Calculated properties

Q: What does PET-OMat-S (machine-learned potential) give for Au5Ti (P-62m, #189)?
A: The lowest zone-center optical phonon frequency (negative if imaginary) is 53.08 cm⁻¹.

Q: What does PBEsol give for ordered Hf0.5Ti0.5N (P-3m1, #164)?
A: The lowest zone-center optical phonon frequency (negative if imaginary) is 103.6 cm⁻¹, the phonon resistivity ρ_ph perpendicular to c at T = 300 K is 32.07 micro-ohm cm, the c-axis ρ_e-ph at 300 K is 9.161 micro-ohm cm, the λ_e-ph is 0.395 and the electronic mean free path ℓ at 300 K is 7.542 nm.